[r2SCAN meta-GGA] PaCrS4 in C2/c, No. 15: sizes of spin moments (with spin-orbit coupling, Cr) = 2.68 μB, net spin moment (with spin-orbit coupling) = 3.00 μB per formula unit
[r2SCAN meta-GGA] Ir15Fe4V in P4/mmm, No. 123: sizes of spin moments (with spin-orbit coupling, Fe) = 3.22 μB
[r2SCAN+U] PuAg3Cl6 in R-3, No. 148: sizes of spin moments (with spin-orbit coupling, Pu) = 4.57 μB, net spin moment (with spin-orbit coupling) = 4.85 μB per formula unit
[r2SCAN meta-GGA] CrTi4Sb2 in I4/mcm, No. 140: sizes of spin moments (with spin-orbit coupling, Ti) = 0.20 μB, sizes of spin moments (with spin-orbit coupling, Cr) = 0.77 μB, net spin moment (with spin-orbit coupling) = 0.28 μB per formula unit
[r2SCAN meta-GGA] Sc2AgSn in P4/mmm: sizes of spin moments (with spin-orbit coupling, Sc) = 0.29 μB
[r2SCAN meta-GGA] Pt5Ni5Fe2 in C2/m, No. 12: sizes of spin moments (with spin-orbit coupling, Fe) = 3.31 μB, sizes of spin moments (with spin-orbit coupling, Ni) = 0.86 μB, net spin moment (with spin-orbit coupling) = 12.17 μB per formula unit
[r2SCAN meta-GGA] NpY2O6 in Immm, No. 71: sizes of spin moments (with spin-orbit coupling, Np) = 0.99 μB, net spin moment (with spin-orbit coupling) = 0.96 μB per formula unit
[r2SCAN+rVV10] OsK2CsBr8 in P2/m, No. 10: sizes of spin moments (with spin-orbit coupling, Os) = 1.11 μB
[r2SCAN meta-GGA] FeCu4BiPbS6 in Pmc21, No. 26: sizes of spin moments (with spin-orbit coupling, Fe) = 3.24 μB
[r2SCAN+U] UPu4O10 in I4/m: sizes of spin moments (with spin-orbit coupling, U) = 1.39 μB, sizes of spin moments (with spin-orbit coupling, Pu) = 3.55 μB, net spin moment (with spin-orbit coupling) = 17.26 μB per formula unit
[r2SCAN meta-GGA] TlAg3Cl2F6 in C2/m: sizes of spin moments (with spin-orbit coupling, Cl) = 0.18 μB
[r2SCAN+rVV10] BiCe3Te2 in P-3m1, No. 164: sizes of spin moments (with spin-orbit coupling, Ce) = 1.10 μB, net spin moment (with spin-orbit coupling) = 0.98 μB per formula unit